First-principles data

crystal; symmetry; case; method; remark; result
gas-phase dissociative ionization e⁻ + Si(NMe2)4 → Si(NMe2)3 + NMe2⁺ + 2 e⁻; -; -; PBE0-D3(BJ)//ωB97X-D3(BJ); "not checked against measurements; a ground state's spin is unsure; the ion is taken intact, though it has a lower isomer"; thermochemical threshold E_th(0 K) 12.67 eV
amorphous SiO2 with 4.1 OH per nm²; -; "reaction O-H* + MoCp2H2 → O-MoH(C5H5)2* + H2 (MoCp2H2 = bis(cyclopentadienyl)dihydridomolybdenum) at a full inhibitor layer of bis(dimethylamino)dimethylsilane (bound by SiMe2(NMe2)2 + H* → SiC4H12N* + C2H7N; 2.1 per nm²), less one molecule per cell,, 1.45 nm² cell"; ωB97M-V//r²SCAN+rVV10; "not checked against measurements; one patch of a glass that a learned potential made; the reference layer relaxed to a lower form; the slab has a lower form"; "final-state energy with products adsorbed, relative to reactants at infinite separation -0.36 eV; overall energy change of reaction from isolated reactants to isolated products -0.27 eV"
WSi2; I4/mmm; free-standing (110) nanofilm (thickness 0.68 nm), slab of 3 atomic layers, ordered Cl adlayer (5.6 atoms/nm²) on the top surface, 300 K, transport along [1-1-1]; PBEsol on rescaled r²SCAN geometries; not checked against measurements; "G_ball/W 5.78 G₀/nm; ballistic Landauer conductance per cross-sectional area G/A 0.658 ×10¹⁵ S/m²; bulk-normalized ballistic conductance per area 3.92; σ/σ_bulk (same constant τ) 1.66; relative contribution of the majority spin channel to the total ballistic conductance 48 %; fraction of the adsorbate-free film's ballistic conductance along the same lattice direction 0.783"
diamond cubic Si; Fd-3m; interstitial Ir, charge 0, spin 1/2, about Cs symmetry, nucleus: Si with 4 Si at 2.33 to 2.52 Å and 1 Ir at 2.44 Å, 3.96 Å from the atom with the most spin, mean of 2 alike; HSE; the isotropic part lacks core polarization; "isotropic hyperfine constant a(²⁹Si) 7.43 MHz; axial component b of the ²⁹Si hyperfine tensor (A∥ = a + 2b) -2.70 MHz"
Mo(cyclo[C(CHCH3)CHCHCHCHCH])(PhEt) adsorbed on Mo(111); -; PhEt: ethylbenzene; rev-vdW-DF2; -; "shortest bond from adsorbate Mo to surface Mo 2.57 Å; shortest interfacial C–Mo bond, adsorbate C to surface Mo 2.19 Å; shortest interfacial H–Mo bond, adsorbate H to surface Mo 2.07 Å; max. C-C bond length (adsorbate) 1.53 Å; longest intra-adsorbate Mo-C bond length 2.52 Å"
RuAl; Pm-3m; (501)-oriented surface, unreconstructed, vicinal to Al-ended (100), lowest-energy edge termination in PBEsol at midway chemical potentials, whose least coordinated atom is Al with 6 neighbours, with 0.5 more Al atoms per period than the crystal and its terraces would have; RPBE on rescaled PBEsol geometries; not checked against measurements; surface energy σ (chemical potentials midway between the pure elements' limits) 1.42 J m-2
gas-phase reaction SiH3N(C(CH3)(NCH(CH3)2))(CH(CH3)2) → SiH3N(C(CH3)(NCH(CH3)2))(CHCH3) + CH3; -; -; optB88-vdW//PBE0-D3(BJ); not checked against measurements; reaction enthalpy at 298 K 289.5 kJ mol⁻¹
gas-phase reaction ZnCl(NHtBu) → ZnCl(NH2) + Me2C=CH2; -; -; r²SCAN-D4//PBE0-D3(BJ); not checked against measurements; reaction enthalpy at 298 K 63.1 kJ mol⁻¹
Mo self-diffusion along the coincidence interface of Mo(110) with N-terminated WC-type TaN(0001); -; 15:14 coincidence cell, rotation angle 0.4°, TaN strained by 1.4% and -0.7%; r²SCAN; "this method missed its lab check; an idealized interface; may depend on the cell's width"; change in diffusion activation energy from bulk to boundary (direction of lowest activation energy) -1.00 eV
gas-phase reaction NHCHCHNH → NHCHCN + H2; -; -; r²SCAN+rVV10//PBE0-D3(BJ); the same calculation in ωB97M-V missed its lab check on main-group barriers; activation enthalpy of an individual reaction step at 298 K 378.1 kJ mol⁻¹
bare monoclinic ZrO2(-111); -; "surface O atom (bonded to 2 Zr, and to Mo of the adsorbate; 0.2 Å above the adsorbate-free surface's top heavy atom) beside the adsorbed product of the step MoO2Cl2 → MoO2Cl* + Cl*, coverage 0.75 per nm²"; PBEsol ΔSCF on r²SCAN+rVV10 geometries; "its lab check passed, but had no case like this; the product may have lower forms"; "O 1s core-level binding energy (CLBE, from the surface's pre-adsorption vacuum level, aligned to one measured peak) 536.29 eV; ΔBE(O 1s) vs. the substrate peak 0.95 eV"
LiPdIn2; Fm-3m; r2SCAN-relaxed structure; GGA-PBEsol; -; "ballistic conductance per unit area across the (001) plane 0.601 ×10¹⁵ S/m²; ballistic conductance per unit area across the (110) plane 0.617 ×10¹⁵ S/m²; ballistic conductance per unit area across the (111) plane 0.640 ×10¹⁵ S/m²"
amorphous Si3N4 with 4.3 NH2 and 4.3 NH per nm²; -; "dicarbonyl(cyclopentadienyl)(ethyl)ruthenium adsorbed on a full inhibitor layer of acetylacetone (enol) (bound by Hacac + NH2* → C5H7O2* + NH3; 3.4 per nm²), 1.16 nm² cell"; transition-state theory on HSE06-D3(BJ)//r²SCAN+rVV10; "not checked against measurements; one patch of a glass that a learned potential made; the slab has a lower form; with estimated vibrations"; "Arrhenius activation energy E_a,des for desorption of the intact molecule, T = 250 °C 0.54 eV; log10 k_des (k_des in s⁻¹) for desorption of the intact molecule at 150 °C 11.4; log10 k_des (k_des in s⁻¹) for desorption of the intact molecule at 250 °C 12.7"
wurtzite GaN; P63mc; F_N defect, total magnetic moment 0 μB for q = +2 and 1 μB for q = +1; HISS; "one charge is never the lowest (negative U); from an extrapolated curve; such values missed their lab check"; structural relaxation energy of the q = +1 state from the atomic positions of the q = +2 state 1.16 eV
amorphous 5:1:6 indium-gallium-zinc oxide; -; "Zn atom (bonded to 5 O; 3.77 Å from the defect) at an O vacancy holding one H (charge -1; as H on metal; the missing O was bonded to 1 In, 1 Ga and 2 Zn; nearest metals Zn at 2.0 Å, In at 2.1 Å, Zn at 2.3 Å, Ga at 2.4 Å and Zn at 2.9 Å)"; HSE06 on r²SCAN geometries; "such values missed their lab check; a learned potential made the glass; it may ionize in a larger cell; metals trap two of the electrons, and in HSE06 such forms are almost never as stable as charge +1; the sign means little, as η is near 1"; ⁶⁷Zn NMR quadrupolar coupling parameter C_Q -23.8 MHz
(100)-oriented Si0.5Ge0.5 in the 2×1 dimer reconstruction with one chemisorbed H at every dimer atom; -; "O atom (in C4H12HfO4; bonded to C and Hf; O-C 1.40 Å, O-Hf 1.95 Å) of reacted Hf(OMe)4 (inserted into a surface Ge-Si bond), adsorbate coverage of 0.82 per nm²"; HSE06 ΔSCF on r²SCAN+rVV10 geometries; "its lab check passed, but had no case like this; one random arrangement of the alloy; other products may be lower"; O 1s core-level binding energy (CLBE, from the surface's pre-adsorption vacuum level, aligned to one measured peak) 535.88 eV